First-principles data

Formula & Symmetry & System & Method & Remark & Result \\
\hline
Sc4C2F & R-3m & neutral F self-interstitial (F_{i}), calculated in a cell of 28 atoms & DFT-HSE06 & doubtful: the cells may differ in a second way, such as a distortion that only some of them made, so their differences needn't come from the stated change & density of states within about 0.4 eV of the Fermi level 0.295 states/eV per atom \\
Zr2PdAl3 & R-3m & V substituting for Zr, 1 in 8 & HISS & - & density of states within about 0.4 eV of the Fermi level 0.428 states/eV per atom; spin polarisation near the Fermi level -4.02 %; net spin moment of the cell 3.302 μB; largest spin moment on one atom 2.821 μB \\
Mg3Pt4Zn & I4/mmm & neutral Zn vacancy, 32-atom cell & DFT-PBEsol & - & density of states within about 0.4 eV of the Fermi level 0.251 states/eV per atom \\
Sc4Ir2Pt & R-3m & - & mTASK & - & density of states within about 0.4 eV of the Fermi level 0.456 states/eV per atom \\